A neutral As-on-Sb antisite (site 2 of 3) in In7GaAs5Sb3 (Pm) (32-atom cell, from the pure elements) was studied in DFT-HSE06 (remark: doubtful: it includes the strain energy of another functional's geometry), where its E_form equals -0.32 eV.

Within DFT-PBEsol, a neutral S vacancy (4-fold site) in CsPS3 (Immm) (40-atom cell, from the pure elements) is found to have an E_form of 0.90 eV.

A neutral missing K atom in rhombohedral KNa₂Au₃As₂ (R3̄m) (32-atom cell, from the pure elements) was studied in DFT-r2SCAN, where its E_form equals 2.00 eV.

Within DFT (LDA), a neutral missing Ir atom in rhombohedral Sr₂IrZn (R3m) (28-atom cell, from the pure elements) (remark: doubtful: it includes the strain energy of another functional's geometry) is found to have an E_form of 1.23 eV.